Calculated properties

| Compound | Symmetry | Case | Functional | Remark | Result | lab value |
|---|---|---|---|---|---|---|
| Cu2HfTe3 | C2/m | -1.2% uniaxial strain along [100] | HSE06 | - | calculated bandgap energy 0.7 eV | - |
| LaPdCuLi | R3m | under +3.6% shear between [11-20] and [1-100] | vdW-DF2 | - | calculated bandgap energy 0.0 eV | - |
| CePt4In | F-43m | +1% biaxial strain parallel to (001) | HSE06 | - | average DOS within approximately ±0.2 eV of the Fermi level 0.548 states/eV per atom; total energy per atom referenced to zero strain 2.715 meV atom⁻¹; direction-averaged in-plane stress σip (positive for tension) 2.294 GPa | - |
| Ni2P | I4/mcm | - | SCAN | doubtful: it includes the strain energy of another functional's geometry | ΔEf -0.3 eV atom⁻¹ | Ni2P (P-62m): formation enthalpy = -44 kcal/mol, or -0.636 eV/atom (298 K) |
| Zr2S3Se | Pm | - | N12 | - | directionally averaged hole effective mass (harmonic mean) 0.768 m_e | - |
| Na2TeCl4Br2 | I4/mmm | - | PET-OMAD-S (machine-learned potential) | - | ΔEf -1.0 eV atom⁻¹ | - |
| Pb2ZnHgTe4 | P2/m | 3 GPa | PET-OMAD-S (machine-learned potential) | - | atomic volume 27 A^3/atom | - |
| K2ZrF4Br2 | I4/mmm | - | LDA | - | shear modulus (VRH average) 5.45 GPa; polycrystalline Young's modulus (Hill) 15.29 GPa; polycrystalline Poisson's ratio ν (Hill average) 0.404; polycrystalline longitudinal sound velocity 3.161 km/s; polycrystalline transverse sound velocity 1.270 km/s | - |
| Ca2BiInS5 | Cmc21 | at 6 GPa | HSE06 | - | atomic volume 21 A^3/atom | - |
| Cs2Cd2PBi | P4mm | - | HSE06 | - | atomic volume 34 A^3/atom | - |
| BiO2 | C2/c | -1.5% biaxial strain in the (100) plane | r2SCAN | - | total energy per atom referenced to zero strain 4.218 meV atom⁻¹; direction-averaged in-plane stress σip (positive for tension) -2.871 GPa | - |
| In3S4 | Fd-3m | +1% biaxial strain parallel to (001) | r2SCAN | - | average DOS within approximately ±0.4 eV of the Fermi level 0.331 states/eV per atom; direction-averaged in-plane stress σip (positive for tension) 0.500 GPa | - |
| Sc3As2Se | P6_3/mmc | uniaxially strained by -3% along [0001] | mBEEF | - | calculated bandgap energy 0.0 eV | - |
| La2PbI2 | R-3m | +1% biaxial strain in the (001) plane | LDA | - | calculated bandgap energy 0.4 eV | - |
| Rb5AgO2Te | P4/mmm | - | MACE-MPA-0 (machine-learned potential) | - | second-order elastic constant C44 5.76 GPa; polycrystalline Poisson's ratio ν (Hill average) 0.307; polycrystalline longitudinal sound velocity 2.928 km/s; polycrystalline transverse sound velocity 1.545 km/s; Debye temperature derived from elastic moduli 157.5 K | - |
| Hf3Ru4N7 | C2/m | - | HSE06 | - | calculated bandgap energy 0.0 eV | - |